Computed values

* tetragonal Au1 Pd1 Sn2 Sr1 in P4/nmm: r2SCAN main component Vzz of the EFG tensor at Sr 1.04 ×10²¹ V/m², EFG asymmetry parameter η at the Sr site 0.00, modulus of the strontium nuclear quadrupole coupling e²Qq/h 7.69 MHz, highest-frequency Sr NQR line 1.28 MHz, main component Vzz of the EFG tensor at Pd -0.73 ×10²¹ V/m², EFG asymmetry parameter η at the Pd site 0.00
* trigonal Ac1 Ni1 O6 Tc1 in P312: r2SCAN+U main component Vzz of the EFG tensor at Ni 0.154 ×10²¹ V/m², EFG asymmetry parameter η at the Ni site 0.00, modulus of the nickel nuclear quadrupole coupling e²Qq/h 0.604 MHz, highest-frequency Ni NQR line 0.302 MHz, main component Vzz of the EFG tensor at Ac -4.97 ×10²¹ V/m², EFG asymmetry parameter η at the Ac site 0.00